First-principles data

vdW-DF3-opt2 run on PdNb2S4Se2 (C2/m), sheet, 1 layer finished: near-Fermi-level density of states (DOS, window half-width ≈ 0.2 eV) = 0.178 states/eV per atom
BLYP run on η-AuSn4 (Ccce) finished: near-Fermi-level density of states (DOS, window half-width ≈ 0.2 eV) = 0.447 states/eV per atom
PBEsol run on Co3ZrHf2 (P4/mmm, no. 123) finished: near-Fermi-level density of states (DOS, window half-width ≈ 0.2 eV) = 1.077 states/eV per atom, electron spin polarization in an energy window around E_F = -14.76 %, VRH shear modulus G = 43.92 GPa, VRH Young's modulus = 120.3 GPa, elastic constant C11 = 200.2 GPa, elastic constant C12 = 109.5 GPa
LDA run on BiCa2S (11-20) (R-3m, no. 166), 6.0 Å thick film (remark: doubtful) finished: near-Fermi-level density of states (DOS, window half-width ≈ 0.2 eV) = 0.471 states/eV per atom
optB88-vdW run on InNb5 (110) (P4/mmm, no. 123), 9.6 Å thick film finished: near-Fermi-level density of states (DOS, window half-width ≈ 0.2 eV) = 1.137 states/eV per atom
HSE06 run on Mn2MoB4 (Immm, no. 71) finished: near-Fermi-level density of states (DOS, window half-width ≈ 0.2 eV) = 0.242 states/eV per atom, electron spin polarization in an energy window around E_F = 6.60 %, largest single-site spin moment (m_max) = 2.769 μ_B
r2SCAN+D3(BJ) run on TiHfSe2Te2 (Cm, no. 8) finished: near-Fermi-level density of states (DOS, window half-width ≈ 0.2 eV) = 0.212 states/eV per atom
vdW-DF3-opt1 run on CrSc2C2 (C2/m, no. 12) finished: near-Fermi-level density of states (DOS, window half-width ≈ 0.2 eV) = 0.651 states/eV per atom
PBEsol run on AgMg3Sr4, slab model of the (110) surface, slab thickness of about 11 Å, surface indexed in the ordered cell finished: near-Fermi-level density of states (DOS, window half-width ≈ 0.2 eV) = 0.965 states/eV per atom
optB88-vdW run on NiPdLaGe2 (100) (P4/nmm, no. 129), 4.2 Å thick film finished: near-Fermi-level density of states (DOS, window half-width ≈ 0.2 eV) = 0.775 states/eV per atom
r2SCAN run on Ni4SrP2, slab model of the (001) surface, thickness: approx. 9 Å, indexing: ordered cell, substitution: Ba for outermost Sr finished: near-Fermi-level density of states (DOS, window half-width ≈ 0.2 eV) = 0.836 states/eV per atom
r2SCAN run on GaIr2CaSi, slab model of the (100) surface, thickness: approx. 8 Å, indexing: ordered cell, substitution: La for outermost Ca (remark: doubtful) finished: near-Fermi-level density of states (DOS, window half-width ≈ 0.2 eV) = 0.401 states/eV per atom
BEEF-vdW run on ordered CoGe0.2Si0.8 (101) (P4/m, no. 83), 9.7 Å thick film finished: near-Fermi-level density of states (DOS, window half-width ≈ 0.2 eV) = 0.727 states/eV per atom
HISS run on Mo2TaTi (110) (P4mm, no. 99), 4.4 Å thick film finished: near-Fermi-level density of states (DOS, window half-width ≈ 0.2 eV) = 1.002 states/eV per atom
WC run on Pd4Cu5 (I4/mmm), (100) surface, 8.0 Å film finished: near-Fermi-level density of states (DOS, window half-width ≈ 0.2 eV) = 0.639 states/eV per atom
r2SCAN run on AuCu4 (I4/mmm), (101) surface, 10.7 Å film finished: near-Fermi-level density of states (DOS, window half-width ≈ 0.2 eV) = 0.296 states/eV per atom